Task: estimate the ωB97X-D3(BJ) result for the gas-phase reaction Ru(C2H5)Cp(CO)2 + cyclo[OSiH2OSiH2OSiH2OSiH2] → Ru(OSiH2OSiH2OSiH2OSiH2CH2CH3)Cp(CO)2 (second reactant: a molecular model of a siloxane ring of four Si; surface modeled: silica).
Answer: zero-point contribution to the activation enthalpy (from separated reactants, singlet path) -1.0 kJ/mol